Computed values

## 4H-SiC (P63mc), B on C's site, 4H polytype, charge +1, spin 1, on the quasi-cubic site of C, about Cs symmetry, nucleus: C with 4 Si at 1.88 to 1.90 Å, 3.09 Å from the atom with the most spin, mean of 4 alike
DD-PBE0 on HSE06 geometries results
remark: the ground state is unsure
isotropic ¹³C hyperfine coupling a: 4.23 MHz
axial ¹³C hyperfine coupling b (A∥ = a + 2b): 3.38 MHz
net spin on the atom (in its Voronoi cell): 0.073 electrons